Simulation summary

Task: estimate the r²SCAN result for V4WRu5 (P4/mmm).
Answer: wavelength of the dip in reflectivity 600 nm and reflectance at the dip 59 %

Q: What does HSE give for calcium bismuth tantalate (C2/m)?
A: The theoretical direct band gap is 4.15 eV, the theoretical E$_{g}$ (with SOC) is 3.55 eV and the theoretical smallest same-k valence-to-conduction gap with SOC is 4.16 eV.

Task: estimate the r²SCAN result for praseodymium formate (R3m).
Answer: Pr 5d PDOS per atom integrated over occupied states 1.1, praseodymium 5d band centre (filled states only, valence band top at zero) -3.61 eV, H 1s PDOS per atom integrated over occupied states 0.8, hydrogen 1s band centre (filled states only, valence band top at zero) -5.38 eV, C 2p PDOS per atom integrated over occupied states 1.9 and carbon 2p band centre (filled states only, valence band top at zero) -5.70 eV

Task: estimate the r²SCAN+U result for CaMg14CoO16 (Pmmm).
Answer: total magnetic moment per atom 0.00 μ_B/atom

Task: estimate the r²SCAN result for ScZrZn (Cmcm).
Answer: mean Bader charge on scandium atoms 1.39 e, mean Bader charge on zirconium atoms -0.24 e and mean Bader charge on zinc atoms -1.15 e

Task: estimate the r²SCAN result for La$_{2}$Pd$_{5}$Ge (I4mm).
Answer: shear modulus μ 12.8 GPa, Young's modulus 36.5 GPa, Poisson ratio (ν) 0.42, mass density 9.03 g cm⁻³, B 76.7 GPa and universal anisotropy index (5G_V/G$_{R}$ + K$_{V}$/K$_{R}$ − 6) 14

Q: What does HSE give for AcTc2O8Br (C2/m)?
A: The theoretical direct band gap is 3.11 eV, the theoretical E$_{g}$ (with SOC) is 2.91 eV and the theoretical smallest same-k valence-to-conduction gap with SOC is 2.97 eV.

Q: What does r²SCAN give for Ca$_{3}$AgAl$_{3}$Sn$_{2}$ (P$\bar{6}$2m)?
A: The shear modulus μ is 41.6 GPa, the Young's modulus is 100 GPa, the Poisson ratio (ν) is 0.20, the mass density is 4.31 g cm⁻³, the B is 56.1 GPa and the universal anisotropy index (5G_V/G$_{R}$ + K$_{V}$/K$_{R}$ − 6) is 0.21.

Q: What does r²SCAN shifted to the HSE06 gap give for AlTa$_{3}$(PO$_{4}$)$_{6}$ (R3)?
A: The long-wavelength limit of the optical refractive index n$_{∞}$ is 1.70, the high-frequency dielectric constant is 2.90, the index of refraction n for 589 nm light is 1.73, the long-wavelength birefringence is 0.010, the double refraction for 589 nm light is 0.011 and the Abbe number is 37.

Task: estimate the r²SCAN+U result for BaV(PO$_{4}$)$_{2}$ (C2/m).
Answer: absolute value of eQV_zz/h at the vanadium nucleus 7.60 MHz, position of the highest-frequency peak in the vanadium NQR spectrum 1.45 MHz, principal component of the electric field gradient at the phosphorus site -2.60 ×10²¹ V/m² and quadrupole asymmetry parameter for phosphorus 0.72

Task: estimate the r²SCAN result for Li$_{2}$MnNpO$_{6}$ (R3).
Answer: total magnetic moment per atom 0.40 μ_B/atom

Task: estimate the r²SCAN+U result for Ni$_{5}$(SeO$_{3}$)$_{4}$Cl$_{2}$ (P$\bar{1}$).
Answer: effective DOS N$_{v}$ (T = 300 K) 6.2e+20 per cm³, separation of the two highest valence bands in the VBM spin channel 0.09 eV and depth of the opposite-spin valence-band top below the VBM 0.03 eV

Task: estimate the r²SCAN result for TiMnGa$_{2}$ (P4/mmm).
Answer: real part of the relative permittivity at 633 nm 4.1 and imaginary part of the dielectric function at 633 nm 19

Task: estimate the r²SCAN result for LaMgSn$_{2}$ (P4/mmm).
Answer: total DOS at the Fermi energy calculated with SOC 0.55 per eV per atom

Task: estimate the r²SCAN result for Sr7Ca5 (Cmmm).
Answer: heat of formation 0.00 eV atom⁻¹

Task: estimate the r²SCAN+SOC result for K$_{2}$NbO$_{2}$F$_{3}$ (Pnma).
Answer: valence-band spin-splitting energy 0.00 meV, valence-band spin-splitting coefficient α 0.00 eV Å, energy separation of the spin-split conduction bands 0.00 meV and linear spin-splitting coefficient of the conduction band 0.00 eV Å